Simulation summary

crystal; case; method; remark; result
N on O's site near the interface of amorphous Al2O3 on amorphous In3GaZn2O8; 0.1 Å into the amorphous In3GaZn2O8 from interface 1, at a site bonded to 1 Al + 1 Ga + 1 In; r²SCAN; "one site in one model; a metastable level in HSE06; the glass itself may hold the carrier; not converged with the cell's size; the same calculation in HSE06 missed its lab check"; trap energy ET − EV for the +1/0 transition, with respect to the a-In3GaZn2O8 valence band 0.56 eV
indium interstitial near the heterointerface of an amorphous HfO2 film on amorphous In3GaZn2O8; 5.3 Å into the amorphous HfO2 from interface 1, bonded to 6 O at charge +3, bonded to 1 Hf + 4 O at charge +1; TASK; "one site in one model; one charge is only metastable; includes a wider rearrangement of the stack; the defect moves or rebonds away from this site; not converged with the cell's size; its depth differs with its charge; the same calculation in HSE06 missed its lab check"; trap energy ET − EV for the +3/+2 transition, with respect to the a-In3GaZn2O8 valence band 2.28 eV